Calculated properties

Mg and Zr co-doped wurtzite Al$_{0.75}$Sc$_{0.25}$N (4.17% and 4.17% of cation sites, respectively), fully relaxed, single Al$_{32}$Sc$_{12}$Zr$_{2}$Mg$_{2}$N$_{48}$ SQS, single domain
functional: r2SCAN
remark: not checked against measurements
e33 piezoelectric coefficient: 2.32 C/m²
e31 piezoelectric coefficient: -0.69 C/m²
e15 piezoelectric coefficient: -0.27 C/m²
effective piezoelectric stress coefficient e$_{31}$,f of a clamped film: -2.00 C/m²